Y2SiSe (P4/mmm), neutral vacancy on the silicon sublattice, 32-atom host supercell | HISS | average DOS within approximately ±0.4 eV of the Fermi level: 0.219 states/eV per atom
silicon carbide (C2), germanium substituting for silicon (site 2 of 3), on 1 of 15 sublattice sites | GFN1-xTB (tight binding) (remark: doubtful: the cells may differ in a second way, such as a distortion that only some of them made, so their differences needn't come from the stated change) | average DOS within approximately ±0.4 eV of the Fermi level: 0.096 states/eV per atom
PdGa5 (I4/mcm) | AM05 (remark: doubtful) | average DOS within approximately ±0.4 eV of the Fermi level: 0.249 states/eV per atom
CaGe2P2 (C2/m) | optB88-vdW | average DOS within approximately ±0.4 eV of the Fermi level: 0.101 states/eV per atom
NiAs-type AlP (P63/mmc), C substituting for P, 1 in 18 | MS-PBEl | average DOS within approximately ±0.4 eV of the Fermi level: 0.229 states/eV per atom
Sr3InO (Pm-3m) | HSE12s | average DOS within approximately ±0.4 eV of the Fermi level: 0.560 states/eV per atom
copper germanide (P63/mmc), neutral vacancy on the germanium sublattice, 24-atom host supercell | DFT-PBEsol | average DOS within approximately ±0.4 eV of the Fermi level: 0.276 states/eV per atom
Ir4AgCu intermetallic (Amm2) | vdW-DF-cx | average DOS within approximately ±0.4 eV of the Fermi level: 1.205 states/eV per atom
TiTaNiAu (P4mm), Cu substituting for Ni, 1 in 8 | DFT-HSE06 | average DOS within approximately ±0.4 eV of the Fermi level: 0.365 states/eV per atom
Hf5NbC3 (P31m) | DFT-HSE06 | average DOS within approximately ±0.4 eV of the Fermi level: 0.530 states/eV per atom | mixing enthalpy with respect to P-3m1 Nb2C and P-3m1 Hf2C: 17.16 meV/atom
WPd12Sn3 (P4/mmm), neutral W-on-Pd antisite (site 1 of 5), 32-atom cell | r2SCAN+D3(BJ)-ATM | average DOS within approximately ±0.4 eV of the Fermi level: 0.498 states/eV per atom
W5Mo7 intermetallic (P2/m) | HSE12s | average DOS within approximately ±0.4 eV of the Fermi level: 0.415 states/eV per atom
strontium manganese iron oxide (Sr2MnFeO6) (P4/mmm), neutral vacancy on the oxygen sublattice (next to 1 Fe and 1 Mn), 40-atom host supercell | DFT-HSE06 | average DOS within approximately ±0.4 eV of the Fermi level: 0.032 states/eV per atom | spin polarization near E_F: 92.70 % | cell spin magnetic moment: 30 μB | highest spin magnetic moment among all atomic sites: 3.970 μB
Ta4Nb2C3 (P31m), neutral Nb vacancy, 27-atom cell | DFT-HSE06 | average DOS within approximately ±0.4 eV of the Fermi level: 0.308 states/eV per atom
lanthanum iridium rhodium germanide (La2Ir4RhGe3) (P-4m2), neutral vacancy on the lanthanum sublattice, 30-atom host supercell | DFT-HSE06 | average DOS within approximately ±0.4 eV of the Fermi level: 0.410 states/eV per atom
ordered Hf0.25Zr0.75N (P4/mmm), oxygen substituting for nitrogen (next to 6 Zr), on 1 of 16 sublattice sites | GAM | average DOS within approximately ±0.4 eV of the Fermi level: 0.355 states/eV per atom
dizirconium carbide (P-3m1), titanium substituting for zirconium, x_Ti = 12.5% | DFT-HSE06 | average DOS within approximately ±0.4 eV of the Fermi level: 0.524 states/eV per atom
VNi14Ga intermetallic (P4/mmm), neutral hydrogen in an interstitial position, 32-atom host supercell | DFT-PBEsol | average DOS within approximately ±0.4 eV of the Fermi level: 1.347 states/eV per atom | spin polarization near E_F: -32.67 % | cell spin magnetic moment: 8.28 μB | highest spin magnetic moment among all atomic sites: 0.638 μB
Sc3SiC (Pm-3m), Pb substituting for Si, 1 in 8 | DFT-PBEsol | average DOS within approximately ±0.4 eV of the Fermi level: 0.420 states/eV per atom
YTi2Co3 (P4/mmm) | r2SCAN-L | average DOS within approximately ±0.4 eV of the Fermi level: 0.820 states/eV per atom
PdNiGa intermetallic (P4/nmm), silver substituting for palladium, on 1 of 8 sublattice sites | DFT-PBEsol | average DOS within approximately ±0.4 eV of the Fermi level: 0.628 states/eV per atom
Y4SnPTe2 (P2/m) | BEEF-vdW | average DOS within approximately ±0.4 eV of the Fermi level: 0.322 states/eV per atom
Ti17MoSi6C6 (Amm2) | optPBE-vdW | average DOS within approximately ±0.4 eV of the Fermi level: 0.604 states/eV per atom
zirconium oxide (Zr3O4) (Fmmm) | v2-sregTM | average DOS within approximately ±0.4 eV of the Fermi level: 0.242 states/eV per atom